Calculated properties

We ran HSE06 on r²SCAN+rVV10 geometries on antipolar orthorhombic (Pbca) ZrO2 with uncompensated vacancies on 3.12% of the O sites (clamped to the polar phase's (111) plane at -2% biaxial strain, in its own lowest orientation, Zr32O62 cell) (remark: not checked against measurements) and found that its highest filled level relative to the polar Pca21 film's (aligned at the anions) is 0.19 eV and its lowest empty level relative to the polar Pca21 film's (aligned at the anions) is -0.18 eV. When polar orthorhombic (Pca21) HfO2 with Al on 6.25% of the cation sites and Ta on 6.25% of the cation sites (in-plane cell vectors of the polar phase's (001) plane scaled by 0% biaxial strain, own orientation of lowest energy, one special quasi-random Hf28Al2Ta2O64 cell) is calculated with HSE06 on r²SCAN+rVV10 geometries (remark: not checked against measurements), the highest filled level relative to the polar Pca21 film's (aligned at the anions) is 0.00 eV and the lowest empty level relative to the polar Pca21 film's (aligned at the anions) is 0.00 eV. When polar orthorhombic (Pca21) ZrO2 with Ga on 6.25% of the cation sites and compensating vacancies on 1.56% of the O sites (clamped to the polar phase's (111) plane at 0% biaxial strain, in its own lowest orientation, one quasi-random Zr30Ga2O63 cell) is calculated with HSE06 on r²SCAN+rVV10 geometries (remark: not checked against measurements), the highest filled level relative to the polar Pca21 film's (aligned at the anions) is 0.00 eV and the lowest empty level relative to the polar Pca21 film's (aligned at the anions) is 0.00 eV. We ran HSE06 on r²SCAN+rVV10 geometries on the antipolar Pbca phase of HfO2 with 12.5% Ce substitution on the cation sublattice (in-plane cell vectors of the polar phase's (001) plane scaled by -2% biaxial strain, own orientation of lowest energy, one special quasi-random Hf28Ce4O64 cell) (remark: not checked against measurements) and found that its highest filled level relative to the polar Pca21 film's (aligned at the anions) is -0.16 eV and its lowest empty level relative to the polar Pca21 film's (aligned at the anions) is -0.17 eV. We ran HSE06 on r²SCAN+rVV10 geometries on polar orthorhombic (Pca21) Hf0.5Zr0.5O2 with Mg on 3.12% of the cation sites and compensating vacancies on 1.56% of the O sites (clamped to the polar phase's (001) plane at +1% biaxial strain, in its own lowest orientation, one quasi-random Zr16Hf15MgO63 cell) (remark: not checked against measurements) and found that its highest filled level relative to the polar Pca21 film's (aligned at the anions) is -0.01 eV and its lowest empty level relative to the polar Pca21 film's (aligned at the anions) is 0.03 eV. We ran HSE06 on r²SCAN+rVV10 geometries on titanium-doped ZrO2, monoclinic P21/c polymorph, 12.5% cation-site doping (in-plane cell vectors of the polar phase's (111) plane scaled by 0% biaxial strain, own orientation of lowest energy, one special quasi-random Zr28Ti4O64 cell) (remark: not checked against measurements; the monoclinic phase is strongly distorted) and found that its highest filled level relative to the polar Pca21 film's (aligned at the anions) is -0.15 eV and its lowest empty level relative to the polar Pca21 film's (aligned at the anions) is 0.11 eV. We ran HSE06 on r²SCAN+rVV10 geometries on vacancy-compensated La-doped Pca2₁ ZrO2, La on 12.5% of cation sites and vacancies on 3.12% of O sites (in-plane cell vectors of the polar phase's (001) plane scaled by +2% biaxial strain, own orientation of lowest energy, one special quasi-random Zr28La4O62 cell) (remark: not checked against measurements; the polar phase is strongly distorted; the best-oriented polar phase is strongly distorted) and found that its highest filled level relative to the polar Pca21 film's (aligned at the anions) is -0.02 eV and its lowest empty level relative to the polar Pca21 film's (aligned at the anions) is 0.03 eV. We ran HSE06 on r²SCAN+rVV10 geometries on P42/nmc-phase HfO2 whose cation sites are 6.25% Y and whose O sites are 1.56% vacant, the vacancies compensating the dopant (in-plane cell vectors of the polar phase's (111) plane scaled by +1% biaxial strain, own orientation of lowest energy, one special quasi-random Hf30Y2O63 cell) (remark: not checked against measurements; the tetragonal cell is distorted, and is tetragonal only on average) and found that its highest filled level relative to the polar Pca21 film's (aligned at the anions) is -0.03 eV and its lowest empty level relative to the polar Pca21 film's (aligned at the anions) is 1.05 eV.